Task: estimate the TM result for VMoS₂TeSe [#6] (remark: doubtful: it includes the strain energy of another functional's geometry).
Answer: mixing energy relative to VMoS₂Te₂ and VMoS₂Se₂ in the R3m structure -2.538 meV per atom

Task: estimate the vdW-DF-cx result for V2Mo2S4Te3Se [Pm] (remark: doubtful: it includes the strain energy of another functional's geometry).
Answer: mixing energy relative to VMoS₂Te₂ and VMoS₂Se₂ in the R3m structure 3.703 meV per atom

Q: What does TM give for V₂Mo₂S₄TeSe₃ [#6] (remark: doubtful: it includes the strain energy of another functional's geometry)?
A: The mixing energy relative to VMoS₂Te₂ and VMoS₂Se₂ in the R3m structure is 3.289 meV per atom.